{"formula": "Cl_O defect in amorphous Ga2O3", "case": "O site, first coordination shell in the undefected structure: 3 Ga at 1.90, 1.90, 1.98 Å", "xc": "HISS", "remark": "a learned potential made the glass; not checked against measurements; one site in one model", "reaction energy of filling the O vacancy (negative if favourable) (from ½Cl2, charge 0 when empty and +1 when filled, Fermi level at the conduction band minimum) [eV]": -0.53, "reaction energy of filling the O vacancy (negative if favourable) (from ½Cl2, charge +2 when empty and +1 when filled, Fermi level at the conduction band minimum) [eV]": -2.61}
{"formula": "O-site F dopant in amorphous InGaZnO (In/Ga/Zn = 1/3/2)", "case": "O position, pre-defect bond distances (Å): 1.79 (Ga), 1.94 (Zn), 2.10 (Zn), 2.41 (In)", "xc": "DD-PBE0", "remark": "a learned potential made the glass; not checked against measurements; one site in one model", "reaction energy of filling the O vacancy (negative if favourable) (from ½F2, charge 0 when empty and +1 when filled, Fermi level at the conduction band minimum) [eV]": -3.04, "reaction energy of filling the O vacancy (negative if favourable) (from ½F2, charge +2 when empty and +1 when filled, Fermi level at the conduction band minimum) [eV]": -5.62}
{"formula": "N on O's site in amorphous Ga-Zn oxide (Ga:Zn = 1:5)", "case": "at an O site originally bonded to Ga at 1.81 Å, Zn at 1.86 Å, Zn at 1.92 Å", "xc": "DD-PBE0", "remark": "a learned potential made the glass; not checked against measurements, and a related check on crystals missed; one site in one model", "reaction energy of filling the O vacancy (negative if favourable) (from ½N2, charge 0 when empty and -1 when filled, Fermi level at the conduction band minimum) [eV]": 0.11, "reaction energy of filling the O vacancy (negative if favourable) (from ½N2, charge +2 when empty and -1 when filled, Fermi level at the conduction band minimum) [eV]": -0.82}
{"formula": "O-site F dopant in amorphous InGaZnO (In/Ga/Zn = 3/1/2)", "case": "oxygen position formerly bound to one gallium (1.80 Å) and two indium atoms (2.07, 2.24 Å)", "xc": "DD-PBE0", "remark": "a learned potential made the glass; not checked against measurements; one site in one model", "reaction energy of filling the O vacancy (negative if favourable) (from ½F2, charge 0 when empty and +1 when filled, Fermi level at the conduction band minimum) [eV]": -4.10, "reaction energy of filling the O vacancy (negative if favourable) (from ½F2, charge +2 when empty and +1 when filled, Fermi level at the conduction band minimum) [eV]": -4.42}
{"formula": "N on O's site in amorphous InGaZnO4 (cooled at 270 K/ps)", "case": "at an O site originally bonded to Ga at 1.90 Å, Zn at 1.98 Å, Zn at 2.05 Å, In at 2.19 Å", "xc": "DD-PBE0", "remark": "a learned potential made the glass; not checked against measurements, and a related check on crystals missed; one site in one model", "reaction energy of filling the O vacancy (negative if favourable) (from ½N2, charge 0 when empty and -1 when filled, Fermi level at the conduction band minimum) [eV]": -0.76, "reaction energy of filling the O vacancy (negative if favourable) (from ½N2, charge +2 when empty and -1 when filled, Fermi level at the conduction band minimum) [eV]": -0.59}
{"formula": "fluorine substituting for oxygen in amorphous indium gallium oxide with In:Ga = 3:1", "case": "at an O site with original In–O bond lengths of 2.15, 2.16, 2.17 and 2.21 Å", "xc": "HSE06", "remark": "a learned potential made the glass; not checked against measurements; one site in one model", "reaction energy of filling the O vacancy (negative if favourable) (from ½F2, charge 0 when empty and +1 when filled, Fermi level at the conduction band minimum) [eV]": -4.62, "reaction energy of filling the O vacancy (negative if favourable) (from ½F2, charge +2 when empty and +1 when filled, Fermi level at the conduction band minimum) [eV]": -4.58}
{"formula": "O-site F dopant in amorphous InGaZnO (In/Ga/Zn = 3/2/1)", "case": "fourfold-coordinated O site, originally 1.88 Å from Ga, 1.98 Å from Zn, 2.36 and 2.58 Å from two In", "xc": "HSE06 (relaxed in HSE06)", "remark": "a learned potential made the glass; not checked against measurements; one site in one model", "reaction energy of filling the O vacancy (negative if favourable) (from ½F2, charge 0 when empty and +1 when filled, Fermi level at the conduction band minimum) [eV]": -4.82, "reaction energy of filling the O vacancy (negative if favourable) (from ½F2, charge +2 when empty and +1 when filled, Fermi level at the conduction band minimum) [eV]": -4.90}
{"formula": "nitrogen substituting for oxygen in amorphous gallium zinc oxide with Ga:Zn = 1:1", "case": "O site, first coordination shell in the undefected structure: 3 Ga at 1.88, 1.88, 1.97 Å", "xc": "r²SCAN", "remark": "a learned potential made the glass; not checked against measurements, and a related check on crystals missed; one site in one model", "reaction energy of filling the O vacancy (negative if favourable) (from ½N2, charge 0 when empty and -1 when filled, Fermi level at the conduction band minimum) [eV]": -1.17, "reaction energy of filling the O vacancy (negative if favourable) (from ½N2, charge +2 when empty and -1 when filled, Fermi level at the conduction band minimum) [eV]": -1.73}
{"formula": "N on O's site in amorphous Ga-Zn oxide (Ga:Zn = 2:1)", "case": "at an O site originally bonded to Ga at 1.89 Å, Ga at 1.93 Å, Ga at 1.96 Å", "xc": "HSE06", "remark": "a learned potential made the glass; not checked against measurements, and a related check on crystals missed; one site in one model; includes a lasting rearrangement of the glass", "reaction energy of filling the O vacancy (negative if favourable) (from ½N2, charge 0 when empty and -1 when filled, Fermi level at the conduction band minimum) [eV]": -1.22, "reaction energy of filling the O vacancy (negative if favourable) (from ½N2, charge +2 when empty and -1 when filled, Fermi level at the conduction band minimum) [eV]": -0.86}
{"formula": "N on O's site in amorphous In-Ga oxide (In:Ga = 1:1)", "case": "at an O site originally bonded to Ga at 1.83 Å, In at 2.11 Å, In at 2.16 Å", "xc": "HISS", "remark": "a learned potential made the glass; not checked against measurements, and a related check on crystals missed; one site in one model", "reaction energy of filling the O vacancy (negative if favourable) (from ½N2, charge 0 when empty and -1 when filled, Fermi level at the conduction band minimum) [eV]": -0.75, "reaction energy of filling the O vacancy (negative if favourable) (from ½N2, charge +2 when empty and -1 when filled, Fermi level at the conduction band minimum) [eV]": -2.31}
{"formula": "nitrogen substituting for oxygen in amorphous gallium zinc oxide with Ga:Zn = 1:2", "case": "in place of an O atom that had two Ga neighbors at 1.83 and 1.85 Å and one Zn neighbor at 1.99 Å", "xc": "HSE06 (relaxed in HSE06)", "remark": "a learned potential made the glass; not checked against measurements, and a related check on crystals missed; one site in one model", "reaction energy of filling the O vacancy (negative if favourable) (from ½N2, charge 0 when empty and -1 when filled, Fermi level at the conduction band minimum) [eV]": -0.63, "reaction energy of filling the O vacancy (negative if favourable) (from ½N2, charge +2 when empty and -1 when filled, Fermi level at the conduction band minimum) [eV]": -2.24}
{"formula": "fluorine substituting for oxygen in amorphous indium zinc oxide with In:Zn = 2:1", "case": "in place of an O atom that was bonded to two Zn (1.89, 1.98 Å) and two In (2.15, 2.18 Å)", "xc": "r²SCAN", "remark": "a learned potential made the glass; not checked against measurements; one site in one model", "reaction energy of filling the O vacancy (negative if favourable) (from ½F2, charge +2 when empty and +1 when filled, Fermi level at the conduction band minimum) [eV]": -3.13}
{"formula": "nitrogen substituting for oxygen in amorphous indium zinc oxide with In:Zn = 1:3", "case": "local environment of the original O: three In–O bonds (2.08, 2.11, 2.35 Å), one Zn–O bond (2.15 Å)", "xc": "r²SCAN", "remark": "a learned potential made the glass; not checked against measurements, and a related check on crystals missed; one site in one model", "reaction energy of filling the O vacancy (negative if favourable) (from ½N2, charge 0 when empty and -1 when filled, Fermi level at the conduction band minimum) [eV]": 1.60, "reaction energy of filling the O vacancy (negative if favourable) (from ½N2, charge +2 when empty and -1 when filled, Fermi level at the conduction band minimum) [eV]": 2.56}
{"formula": "N on O's site in amorphous In-Ga-Zn oxide (In:Ga:Zn = 2:3:1)", "case": "mean over sites", "xc": "HSE06 (relaxed in HSE06)", "remark": "a learned potential made the glass; not checked against measurements, and a related check on crystals missed; the sites that gave a value needn't be typical", "reaction energy of filling the O vacancy (negative if favourable) (from ½N2, charge 0 when empty and -1 when filled, Fermi level at the conduction band minimum) [eV]": 0.06, "reaction energy of filling the O vacancy (negative if favourable) (from ½N2, charge +2 when empty and -1 when filled, Fermi level at the conduction band minimum) [eV]": -0.38}
{"formula": "O-site N dopant in amorphous InGaZnO (In/Ga/Zn = 1/4/1)", "case": "O site, d(O–Ga) = 1.82, 2.03, 2.18 Å and d(O–In) = 2.34 Å in the defect-free cell", "xc": "r²SCAN", "remark": "a learned potential made the glass; not checked against measurements, and a related check on crystals missed; one site in one model", "reaction energy of filling the O vacancy (negative if favourable) (from ½N2, charge 0 when empty and -1 when filled, Fermi level at the conduction band minimum) [eV]": -0.64, "reaction energy of filling the O vacancy (negative if favourable) (from ½N2, charge +2 when empty and -1 when filled, Fermi level at the conduction band minimum) [eV]": -0.83}
{"formula": "Cl on O's site in amorphous In-Ga-Zn oxide (In:Ga:Zn = 1:2:1)", "case": "at an O site originally bonded to Ga at 1.84 Å, Ga at 1.93 Å, In at 2.10 Å, Zn at 2.30 Å", "xc": "HISS", "remark": "a learned potential made the glass; not checked against measurements; one site in one model; includes a lasting rearrangement of the glass", "reaction energy of filling the O vacancy (negative if favourable) (from ½Cl2, charge 0 when empty and +1 when filled, Fermi level at the conduction band minimum) [eV]": -0.88, "reaction energy of filling the O vacancy (negative if favourable) (from ½Cl2, charge +2 when empty and +1 when filled, Fermi level at the conduction band minimum) [eV]": -2.37}
{"formula": "O-site F dopant in amorphous InGaZnO (In/Ga/Zn = 4/1/1)", "case": "O site originally coordinated by Ga (2.07 Å) and three In (2.18, 2.19 and 2.20 Å)", "xc": "DD-PBE0", "remark": "a learned potential made the glass; not checked against measurements; one site in one model", "reaction energy of filling the O vacancy (negative if favourable) (from ½F2, charge +2 when empty and +1 when filled, Fermi level at the conduction band minimum) [eV]": -4.51}
{"formula": "nitrogen substituting for oxygen in amorphous indium zinc oxide with In:Zn = 1:2", "case": "at an O site with original Zn–O bond lengths of 1.88, 1.92, 1.94 and 2.12 Å", "xc": "HSE06", "remark": "a learned potential made the glass; not checked against measurements, and a related check on crystals missed; one site in one model", "reaction energy of filling the O vacancy (negative if favourable) (from ½N2, charge 0 when empty and -1 when filled, Fermi level at the conduction band minimum) [eV]": 1.08, "reaction energy of filling the O vacancy (negative if favourable) (from ½N2, charge +2 when empty and -1 when filled, Fermi level at the conduction band minimum) [eV]": 1.87}
{"formula": "N on O's site in amorphous In2O3", "case": "at an O site originally bonded to In at 2.07 Å, In at 2.08 Å, In at 2.14 Å", "xc": "HISS", "remark": "a learned potential made the glass; not checked against measurements, and a related check on crystals missed; one site in one model", "reaction energy of filling the O vacancy (negative if favourable) (from ½N2, charge 0 when empty and -1 when filled, Fermi level at the conduction band minimum) [eV]": 0.83, "reaction energy of filling the O vacancy (negative if favourable) (from ½N2, charge +2 when empty and -1 when filled, Fermi level at the conduction band minimum) [eV]": 1.32}
{"formula": "O-site F dopant in amorphous InGaZnO (In/Ga/Zn = 1/3/6)", "case": "O site originally coordinated by Ga (1.87 Å) and three Zn (1.97, 2.05 and 2.05 Å)", "xc": "HSE06", "remark": "a learned potential made the glass; not checked against measurements; one site in one model; includes a lasting rearrangement of the glass", "reaction energy of filling the O vacancy (negative if favourable) (from ½F2, charge 0 when empty and +1 when filled, Fermi level at the conduction band minimum) [eV]": -4.58, "reaction energy of filling the O vacancy (negative if favourable) (from ½F2, charge +2 when empty and +1 when filled, Fermi level at the conduction band minimum) [eV]": -4.68}
{"formula": "chlorine substituting for oxygen in amorphous indium zinc oxide with In:Zn = 1:1", "case": "O site with Zn–O bonds of 1.96 and 2.22 Å and In–O bonds of 2.09 and 2.14 Å before substitution", "xc": "HSE06 (relaxed in HSE06)", "remark": "a learned potential made the glass; not checked against measurements; one site in one model", "reaction energy of filling the O vacancy (negative if favourable) (from ½Cl2, charge 0 when empty and +1 when filled, Fermi level at the conduction band minimum) [eV]": -2.26, "reaction energy of filling the O vacancy (negative if favourable) (from ½Cl2, charge +2 when empty and +1 when filled, Fermi level at the conduction band minimum) [eV]": -1.60}
{"formula": "O-site Cl dopant in amorphous InGaZnO (In/Ga/Zn = 2/1/2)", "case": "O site originally coordinated by Ga (1.82 Å) and three In (2.17, 2.27 and 2.31 Å)", "xc": "HSE06", "remark": "a learned potential made the glass; not checked against measurements; one site in one model", "reaction energy of filling the O vacancy (negative if favourable) (from ½Cl2, charge 0 when empty and +1 when filled, Fermi level at the conduction band minimum) [eV]": -1.28, "reaction energy of filling the O vacancy (negative if favourable) (from ½Cl2, charge +2 when empty and +1 when filled, Fermi level at the conduction band minimum) [eV]": -1.29}
{"formula": "chlorine substituting for oxygen in amorphous indium gallium oxide with In:Ga = 1:2", "case": "at an O site originally bonded to Ga at 1.79 Å, Ga at 1.83 Å", "xc": "HSE06", "remark": "a learned potential made the glass; not checked against measurements; one site in one model", "reaction energy of filling the O vacancy (negative if favourable) (from ½Cl2, charge 0 when empty and +1 when filled, Fermi level at the conduction band minimum) [eV]": -0.11, "reaction energy of filling the O vacancy (negative if favourable) (from ½Cl2, charge +2 when empty and +1 when filled, Fermi level at the conduction band minimum) [eV]": -2.55}
{"formula": "fluorine substituting for oxygen in amorphous indium zinc oxide with In:Zn = 5:1", "case": "O site originally coordinated by Zn (2.07 Å) and three In (2.16, 2.19 and 2.33 Å)", "xc": "HSE06 (relaxed in HSE06)", "remark": "a learned potential made the glass; not checked against measurements; one site in one model", "reaction energy of filling the O vacancy (negative if favourable) (from ½F2, charge 0 when empty and +1 when filled, Fermi level at the conduction band minimum) [eV]": -4.92, "reaction energy of filling the O vacancy (negative if favourable) (from ½F2, charge +2 when empty and +1 when filled, Fermi level at the conduction band minimum) [eV]": -3.30}